formula, system, theory, remark, H − H(separated reactants) at 298 K [kJ/mol]
reactant complex of the gas-phase abstraction Sc(Me-amd)3 + OH → Sc(CH3NC(CH2)NCH3)(Me-amd)2 + H2O, "doublet; Me-amd: N,N'-dimethylacetamidinate", PBE0-D3(BJ)//ωB97X-D3(BJ), not checked against measurements, -135.5